Computed values

With LAK + Landauer transport, we obtain for the Si impurity in the coherent twin boundary (Σ3 [11̄0](111) symmetric tilt) of FCC Cu (occupying Cu lattice sites, 3.01 solutes per nm²) (remark: the same calculation in r2SCAN missed its lab check on pure metals' clean boundaries; the solute hardly binds there; the solute's site lies off the boundary plane; may not be converged) a specific resistance added to the clean boundary's of 0.117 fΩ m², a specific resistance of 0.142 fΩ m², a mean electron reflection probability of 13.7 % and a Landauer conductance per area of 0.9625 ×10¹⁵ S/m².